Simulation summary

Compound & Symmetry & Theory & Result \\
\hline
Ag7 In1 Sn2 & C2/m & r²SCAN & Sn–neighbour distance averaged over the 12 closest atoms 3.042 Å; In–neighbour distance averaged over the 12 closest atoms 2.978 Å \\
Ca2Pd2SnGe3 & Cm & r²SCAN & Sn–neighbour distance averaged over the 12 closest atoms 3.121 Å; Ge–neighbour distance averaged over the 12 closest atoms 3.071 Å \\